Calculated properties

At the PBE level, a sheet of MoSSe (+2% in-plane uniaxial strain perpendicular to the shortest lattice vector) (remark: doubtful) shows an ionization potential of 6.0 eV.
According to PBE, a sheet of TiS<sub>2</sub> has an ionization potential of 5.8 eV.